YCo2Ge2 (I4/mmm) (+3% biaxial strain in the (001) plane, other dimensions held) was studied in PBEsol, where its electronic DOS in a window of about ±0.2 eV centered on the Fermi energy equals 0.864 states/eV per atom, its energy relative to the unstrained structure equals 25.14 meV atom⁻¹ and its half-trace of the in-plane stress tensor (compression negative) equals 8.116 GPa.

Au3In intermetallic (Pm-3m, cubic) (same cell size and shape as Pd3In) was studied in mBEEF, where its electronic DOS in a window of about ±0.2 eV centered on the Fermi energy equals 0.270 states/eV per atom and its mean Fermi velocity ⟨vF⟩ equals 12.96 10⁵ m/s.

Within optB88-vdW, Cu4Sn intermetallic (I4/m, tetragonal) is found to have an electronic DOS in a window of about ±0.2 eV centered on the Fermi energy of 0.263 states/eV per atom.

Hf3GeC (Cmcm) was studied in r2SCAN, where its electronic DOS in a window of about ±0.2 eV centered on the Fermi energy equals 0.450 states/eV per atom.

Within LDA, WV intermetallic (Pm-3m, cubic) is found to have an electronic DOS in a window of about ±0.2 eV centered on the Fermi energy of 0.725 states/eV per atom and a mean Fermi velocity ⟨vF⟩ of 6.376 10⁵ m/s.

CrB-type NiB (sheared by +4.5% between the [010] and [100] axes) was studied in r2SCAN, where its electronic DOS in a window of about ±0.2 eV centered on the Fermi energy equals 0.272 states/eV per atom, its mean Fermi velocity ⟨vF⟩ equals 4.835 10⁵ m/s, its energy relative to the unstrained structure equals 6.873 meV atom⁻¹ and its shear stress σs equals 6.205 GPa.

BaNiIn intermetallic (P-6m2, hexagonal) was studied in PBEsol, where its electronic DOS in a window of about ±0.2 eV centered on the Fermi energy equals 0.861 states/eV per atom, its mean Fermi velocity ⟨vF⟩ equals 3.906 10⁵ m/s, its C11 equals 62.92 GPa, its C12 equals 66.00 GPa, its C13 equals 28.94 GPa and its C33 equals 51.31 GPa.

Co3Al (Fm-3m) was studied in r2SCAN+rVV10, where its electronic DOS in a window of about ±0.2 eV centered on the Fermi energy equals 0.730 states/eV per atom, its mean Fermi velocity ⟨vF⟩ equals 3.627 10⁵ m/s, its DOS spin polarization near EF equals -58.57 % and its largest local magnetic moment (spin contribution) equals 2.076 μB.

Hf2CuAl intermetallic (Amm2, orthorhombic) was studied in HSE06, where its electronic DOS in a window of about ±0.2 eV centered on the Fermi energy equals 0.683 states/eV per atom and its mean Fermi velocity ⟨vF⟩ equals 4.065 10⁵ m/s.

Ru2Ni2GeSi (P4mm) (on the lattice of Pt2Ni2GeSi) was studied in r2SCAN, where its electronic DOS in a window of about ±0.2 eV centered on the Fermi energy equals 0.470 states/eV per atom, its DOS spin polarization near EF equals -46.16 %, its largest local magnetic moment (spin contribution) equals 1.196 μB, its Drude ħω_p (rms average over x, y and z) equals 3.014 eV, its bare in-plane plasma frequency ωp,ab equals 2.995 eV and its Drude plasma frequency for light polarized along c equals 3.052 eV.

Within HISS, CuS2 (copper sulfide) (Pnnm, orthorhombic) is found to have an electronic DOS in a window of about ±0.2 eV centered on the Fermi energy of 0.327 states/eV per atom.

InAu2Sb (indium gold antimonide) (Pm, monoclinic) (+1.5% strain applied along the [010] axis) was studied in rev-vdW-DF2, where its electronic DOS in a window of about ±0.2 eV centered on the Fermi energy equals 0.414 states/eV per atom, its mean Fermi velocity ⟨vF⟩ equals 8.711 10⁵ m/s, its energy relative to the unstrained structure equals 0.782 meV atom⁻¹ and its uniaxial normal stress (compression negative) equals 0.531 GPa.

Within HSE06, Sc2AuO2 (I4/mmm) is found to have an electronic DOS in a window of about ±0.2 eV centered on the Fermi energy of 0.127 states/eV per atom.

Mo3Rh2Co intermetallic (P-6m2, hexagonal) (under an applied pressure of 8 GPa) was studied in PBEsol, where its electronic DOS in a window of about ±0.2 eV centered on the Fermi energy equals 0.927 states/eV per atom, its DOS spin polarization near EF equals -8.93 % and its largest local magnetic moment (spin contribution) equals 0.400 μB.

Within r2SCAN, ZrHfRu2 intermetallic (Fm-3m, cubic) is found to have an electronic DOS in a window of about ±0.2 eV centered on the Fermi energy of 0.187 states/eV per atom, a mean Fermi velocity ⟨vF⟩ of 4.615 10⁵ m/s, a Drude ħω_p (rms average over x, y and z) of 4.103 eV and a ρ0λ averaged over transport directions of 22.10 10⁻¹⁶ Ω m².

CaLuS2 (P4/mmm) (on the lattice of CaLaS2) was studied in WC, where its electronic DOS in a window of about ±0.2 eV centered on the Fermi energy equals 0.360 states/eV per atom and its mean Fermi velocity ⟨vF⟩ equals 6.716 10⁵ m/s.

Ge1 Si3 Ta2 (Amm2, orthorhombic) was studied in HISS, where its electronic DOS in a window of about ±0.2 eV centered on the Fermi energy equals 0.236 states/eV per atom.

Within r2SCAN, TiZr2 intermetallic (I4/mmm, tetragonal) is found to have an electronic DOS in a window of about ±0.2 eV centered on the Fermi energy of 1.296 states/eV per atom, a mean Fermi velocity ⟨vF⟩ of 2.792 10⁵ m/s, a Drude ħω_p (rms average over x, y and z) of 4.320 eV, a bare in-plane plasma frequency ωp,ab of 4.146 eV, a Drude plasma frequency for light polarized along c of 4.650 eV and a ρ0λ averaged over transport directions of 9.197 10⁻¹⁶ Ω m².

Within LDA, LaSc2In3 intermetallic (P4/mmm, tetragonal) is found to have an electronic DOS in a window of about ±0.2 eV centered on the Fermi energy of 0.678 states/eV per atom.

ScCuSi (scandium copper silicide) (P6_3/mmc, hexagonal) (+0.8% biaxial strain parallel to (0001)) was studied in r2SCAN, where its electronic DOS in a window of about ±0.2 eV centered on the Fermi energy equals 0.392 states/eV per atom, its energy relative to the unstrained structure equals 1.416 meV atom⁻¹ and its half-trace of the in-plane stress tensor (compression negative) equals 1.917 GPa.

Mg2ScPd2 (C2/m) (-0.8% uniaxial strain along [001]) was studied in HSE06 (remark: doubtful: the k-mesh, or the interpolation on it, may be too coarse), where its electronic DOS in a window of about ±0.2 eV centered on the Fermi energy equals 0.334 states/eV per atom.

Within PBEsol, C2 Ga1 Se1 Ti4 (P-6m2, hexagonal) is found to have an electronic DOS in a window of about ±0.2 eV centered on the Fermi energy of 0.265 states/eV per atom, a Hill-averaged shear modulus GH of 124.3 GPa, a Young's modulus (Voigt–Reuss–Hill average) of 296.0 GPa, a C11 of 328.3 GPa, a C12 of 74.56 GPa and a C13 of 82.67 GPa.

Within PBEsol, Y3InN (yttrium indium nitride) (Pm-3m, cubic) is found to have an electronic DOS in a window of about ±0.2 eV centered on the Fermi energy of 0.379 states/eV per atom, a Hill-averaged shear modulus GH of 70.08 GPa, a Young's modulus (Voigt–Reuss–Hill average) of 168.5 GPa, a C11 of 193.6 GPa, a C12 of 44.70 GPa and a C44 of 67.30 GPa.

Within LAK, TiTa intermetallic (Imma, orthorhombic) is found to have an electronic DOS in a window of about ±0.2 eV centered on the Fermi energy of 1.766 states/eV per atom and a mean Fermi velocity ⟨vF⟩ of 2.879 10⁵ m/s.